Computed values

At the PBEsol level, tetragonal Co6 Nb1 Ti1 (P4/mmm) ((001) in-plane biaxial strain of +1.5%, no out-of-plane cell relaxation) shows a calculated electronic band gap of 0.00 eV.
According to HSE03, tetragonal O2 Ti1 (P42/nmc) has a calculated electronic band gap of 3.71 eV. As measured, O2 Ti1 (phase not stated) has a band gap of 3.0 eV (bulk).
According to rev-vdW-DF2, scacchite (MnCl2) (remark: not the ground state) has a calculated electronic band gap of 1.42 eV.
According to LDA, tetragonal O2 Tc1 (P42/mnm) has a calculated electronic band gap of 0.00 eV.